Calculated properties

Task: estimate the PBEsol result for Hf/Mo(110) (single adatom) (remark: the same calculation in r2SCAN+rVV10 missed its lab check on metal adatoms).
Answer: adatom binding energy relative to the free atom (negative = bound) -6.692 eV

Q: What does r2SCAN-D4/SMD//B3LYP-D4 give for SiF(GeH3)3 + H2O → SiF(OH)(GeH3)2 + GeH4 (in water) (1 M in pure H2O, no dissociation, no explicit solvent waters) (remark: checked against only a few measurements)?
A: The G(products) − G(reactants) at 25 °C is -83.8 kJ mol⁻¹.

Q: What does transition-state theory on HSE06-D3(BJ)//r2SCAN+rVV10 give for the reaction O-H* + Ru(tmm)(CO)3 → O-Ru(CO)3(tmm·H)* (Ru(tmm)(CO)3 = tricarbonyl(trimethylenemethane)ruthenium) at a full inhibitor layer of acetylacetone (enol) (bound by Hacac + OH* → C5H7O2* + H2O; 2.8 per nm²), less one molecule per cell, on Cu2O(100) with 5.6 bridging OH per 100 Å² (model for the native oxide on copper) (supercell area 1.43 nm², p_gas = 10 Pa) (remark: not checked against measurements; with estimated vibrations)?
A: The Arrhenius Ea of the reaction from the adsorbed state at 250 °C is 1.43 eV, the common logarithm of the forward reaction rate coefficient (per second, from the adsorbed state) at 250 °C is -0.9, the log10 of the back-reaction rate constant in s⁻¹ at 250 °C is 8.1 and the log10 of forward reaction events per site per second at 250 °C, disregarding the reverse reaction is -8.5.

Task: estimate the PBEsol + Boltzmann transport with a constant mean free path result for CaCuIn2 in Cmcm (r2SCAN cell and atomic positions, with b > c > a) (remark: the same calculation in r2SCAN missed its lab check).
Answer: ordinary low-field Hall coefficient RH for B ∥ a at 295 K (negative for electrons) -3.02 ×10⁻¹⁰ m³/C, ordinary RH at 295 K (H ∥ b, low-field limit, negative if electron-like) 3.43 ×10⁻¹⁰ m³/C, ordinary weak-field Hall coefficient at 295 K with the field along the c axis (negative for electron-like carriers) 2.53 ×10⁻¹⁰ m³/C and ordinary Hall effect (OHE) coefficient averaged over orientations at 295 K (weak field, negative for electrons) 0.982 ×10⁻¹⁰ m³/C

Task: estimate the LDA result for HfO2 in the tetragonal P42/nmc structure with Ba replacing 6.25% of the cations, charge-balanced by vacancies on 3.12% of the O sites (epitaxially strained to the (001) plane of the polar phase at +2% biaxial strain, in its own lowest-energy orientation, single Hf30Ba2O62 SQS) (remark: the same calculation in r2SCAN+rVV10 missed its lab check; the tetragonal cell is distorted, and is tetragonal only on average).
Answer: average clamped static dielectric constant 27.6, static permittivity normal to the film at fixed strain, with its fourfold axis in the film's plane 31.3, lowest eigenvalue of the clamped static dielectric tensor 22.7, intermediate principal static κ at fixed strain 28.4 and highest principal component of the static clamped-strain permittivity 31.6

Task: estimate the ωB97M-V//ωB97X-D3(BJ) result for the gas-phase ion-pair formation e⁻ + RuH2(PF3)2 → RuH(PF3)2⁺ + H⁻ + e⁻ (remark: not checked against measurements).
Answer: 0 K thermochemical threshold energy 9.35 eV

Q: What does HSE06 give for indium replacing zirconium in ZrSiO4 in I4_1/amd (each chemical potential set to the energy per atom of the pure element) (remark: a lower state may be missing; a hybrid suits this metal reservoir poorly; not checked against measurements)?
A: The energy of defect formation with the Fermi level at the gap centre is 6.58 eV, the defect charge state q (EF at midgap) is -1 e, the formation energy in the +1 charge state with the Fermi level at the valence band maximum is 8.74 eV and the formation energy in the -1 charge state with the Fermi level at the valence band maximum is 9.80 eV.

Q: What does RPBE give for Re on Ir's site next to a vacancy of Ir in fcc Ir in Fm-3m (in the lowest form on its migration path) (remark: a rival form or path lies close; the same calculation in PBEsol missed its lab check)?
A: The relaxation volume ΔV_rel is -5.3 Å3.

Task: estimate the transition-state theory on rev-vdW-DF2//r2SCAN+rVV10 result for the reaction MoO2Cl2 → MoO2Cl* + Cl* on OH-terminated wz-CoO(0001), 5.7 bridge-bonded OH per nm², a model for cobalt's native oxide (supercell area 1.40 nm², p_gas = 10 Pa) (remark: this method missed its lab check on sticking probabilities; includes a rearrangement of the surface; other bonds change too; the product can fall back, so it assumes a further step that takes 1 s; this method nearly closes the oxide's gap).
Answer: lg(r_net / s⁻¹) per site, competing pathways excluded, T = 150 °C 1.6, lg(r_net / s⁻¹) per site, competing pathways excluded, T = 250 °C 1.4, lg(r_net / s⁻¹) per site, competing pathways excluded, T = 350 °C 1.3 and lg(r_net / s⁻¹) per site, competing pathways excluded, T = 450 °C 1.2

Q: What does r2SCAN give for Al-doped polar orthorhombic Hf0.5Zr0.5O2 (Pca2₁) with Al on 6.25% of cation sites and charge-compensating vacancies on 1.56% of O sites (stress-free, single Hf15Zr15Al2O63 special quasirandom structure, collective polarization reversal through the nonpolar tetragonal intermediate) (remark: the same calculation in r2SCAN+rVV10 missed its lab check; the tetragonal structure is distorted; real films switch at far lower fields)?
A: The intrinsic coercive field from the maximum slope of the switching path, forward is 9.1 MV/cm and the ideal coercive field from the steepest point of the switching energy profile, backward is 5.1 MV/cm.

Task: estimate the r2SCAN result for an O atom (bonded to 1 In and 3 Zn; 3.61 Å from the defect) at an O vacancy holding two H (charge +2; as one H on metal and a hydroxyl; the missing O was bonded to 2 In and 2 Zn; nearest metals Zn at 1.7 Å, Zn at 1.9 Å, In at 2.9 Å, In at 3.4 Å and Ga at 3.5 Å) in InGaZnO4 quenched into the amorphous state at 270 K ps⁻¹ (remark: such values missed their lab check; a learned potential made the glass; includes a lasting rearrangement of the glass).
Answer: ¹⁷O quadrupolar coupling constant C_Q -1.53 MHz and quadrupolar asymmetry 0.89

Q: What does scalar-relativistic r2SCAN give for a neutral Se atom interacting with a neutral Au atom in vacuum (Au → Se (at rest), vs. E_lab, classical scattering on the repulsive part of V(r), lowest state found) (remark: not checked against measurements)?
A: The nuclear contribution to the stopping cross section at 349 eV is 690 eV Å², the nuclear contribution to the stopping cross section at 1048 eV is 1370 eV Å², the nuclear contribution to the stopping cross section at 3494 eV is 2620 eV Å² and the nuclear contribution to the stopping cross section at 10482 eV is 4330 eV Å².

Task: estimate the ωB97M-V/SMD//B3LYP-D4 with no outer waters result for aqueous [Ga(C2H6O7P2)(OH)(H2O)3] (octahedral, singlet, ligand bound by 2 phosphoryl O, protonated at alcohol O and phosphoryl O ×2; ligand, in any protonation state: 1-hydroxyethane-1,1-diphosphonate).
Answer: E_HOMO -9.848 eV, lowest unoccupied molecular orbital (LUMO) energy (state may be diffuse) 0.447 eV, solvation energy ΔE_solv in implicit solvent -308.9 kJ mol⁻¹ and net dipole moment 23.14 D

Q: What does HSE06 give for interstitial hydrogen close to the interface of a HfO2/SiO2 bilayer on (001)-oriented Si0.75Ge0.25 biaxially strained to the Si lattice constant (1.6 Å into the amorphous SiO2 from interface 4, the lower (001) face of Si0.75Ge0.25 against SiO2, bonded to 1 O at charge +1, bonded to 1 Si at charge -1, Fermi level at the VBM of Si0.75Ge0.25, against H2 molecules) (remark: one site in one model; probably a metastable form; not checked against measurements)?
A: The defect formation energy in charge state -1 is 1.78 eV.

Q: What does ωB97M(2)//PBE0-D3(BJ) give for the gas-phase reaction [SnI4]2 → 2 SnI4 (remark: the dimer is a loose pair)?
A: The dissociation enthalpy at 298 K is 19.7 kJ mol⁻¹.

Q: What does RPBE ΔSCF on r2SCAN+rVV10 geometries give for a surface Co atom (bonded to H and 9 Co, and to Si of the adsorbate; 0.1 Å above the adsorbate-free surface's top heavy atom; one of 4 alike) beside reacted Si2H6 (split into H4Si2 (on Co) and 2 × H (on Co)) on adsorbate-free Co(0001) (adsorption density 1.19 nm⁻²) (remark: its lab check passed, but had no case like this; its calibration, in a metal, may not carry over; other products may be lower; about the mean of a spin-split line)?
A: The Co 2p3/2 binding energy (referenced to the Fermi level, calibrated to one measured line) is 778.26 eV.

Q: What does harmonic transition-state theory on optB88-vdW//rev-vdW-DF2 give for O-precovered Ru(10-15) (8.9 × 10¹⁴ O cm⁻²): O2* → 2 O* (slab cell with a surface area of 1.35 nm²) (remark: the same calculation in rev-vdW-DF2 missed its lab check on clean surfaces' barriers; the layer rearranges into a higher form than its reference, and a lower one may exist; the search may have missed a lower arrangement of the layer; any barrier to entering the layer is left out)?
A: The common logarithm of the reaction probability per surface collision from the gas phase at 300 °C, layer blocking not included is 0.0.

Task: estimate the r2SCAN result for SrAu3Al2 in Pnma (r2SCAN structure, axes b < c < a).
Answer: G/A (ballistic) across (001) 0.336 ×10¹⁵ S/m², G/A (ballistic) across (100) 0.308 ×10¹⁵ S/m², G/A (ballistic) across (010) 0.361 ×10¹⁵ S/m², G/A (ballistic) across (110) 0.353 ×10¹⁵ S/m², G/A (ballistic) across (101) 0.326 ×10¹⁵ S/m² and G/A (ballistic) across (011) 0.356 ×10¹⁵ S/m²

Q: What does rev-vdW-DF2 give for the reaction Ti(CH3CH(CH3)O)4* → Ti(CH3CH(CH3)O)3* + CH3CH(CH3)O* on N/Ti-terminated TiN(100) (remark: this method missed its lab check)?
A: The activation energy from the adsorbed reactant is 1.59 eV and the transition-state energy relative to the gas-phase reactant is -2.32 eV.

Task: estimate the r2SCAN+rVV10 result for an NbOI2-type monolayer of NbOI2 (relaxed from a polar start).
Answer: lattice constant along the metal-oxygen chain axis 3.894 Å, lattice constant along the halogen-bridged axis 7.511 Å and metal dimerization (long minus short metal-metal distance across the halogen bridges) 1.274 Å

Task: estimate the ωB97M-V/SMD//B3LYP-D4 result for the aqueous cleavage of the Si-N bond of Si(OPO(OH)2)(OH)2-NHSiH3 (a cluster model of nitride in phosphoric acid) by HF2⁻ (plus 3 explicit H2O, etchant conc. 1 M, proceeding associatively) (remark: this method missed its lab check; the change with temperature is unreliable; ωB97M-V's Si-N barriers are far below those from measured etch rates).
Answer: activation free energy at 80 °C (largest rise from the reactants or any earlier minimum) 33.3 kJ mol⁻¹ and decadic logarithm of the Eyring–Polanyi rate per bond in s⁻¹ at 80 °C with etchant at 1 mol dm⁻³ 7.9

Task: estimate the PW6B95-D3(BJ)//ωB97X-D3(BJ) result for the gas-phase addition reaction Ru[C(CH2)3](CO)2 + Si2H6 → Ru(SiH3)2[C(CH2)3](CO)2 (tmm: trimethylenemethane) (remark: the same calculation in ωB97M-V missed its lab check on activation energies).
Answer: Δ‡H at 298 K (singlet PES, referenced to separated reactants) -28.1 kJ mol⁻¹

Q: What does LAK + Landauer transport give for the Mo2N (fcc metal with ordered N in half of its octahedral holes)(001) / fcc Ir(111) junction (layers listed bottom to top, 6:17 commensurate supercell, up to 1.6% strain, close-packed directions misaligned by 4° between successive crystals) (remark: the same calculation in r2SCAN missed its lab check on sharp joins of pure metals; an idealized interface; may not be converged; a lower structure may exist)?
A: The areal resistance is 2.48 fΩ m², the average reflection probability for electrons incident from the lower Mo2N is 59.1 %, the mean electron reflection probability for incidence from the upper Ir is 84.5 % and the areal Landauer conductance is 0.2898 ×10¹⁵ S/m².

Task: estimate the DD-r2SCAN result for a substitutional boron atom next to a substitutional indium atom in Si (spin magnetic moments of 0 and 1 μB in charge states 0 and -1, respectively) (remark: the spin is unsure).
Answer: acceptor level (0/−) above Ev 0.21 eV and acceptor level (0/−) below Ec 0.94 eV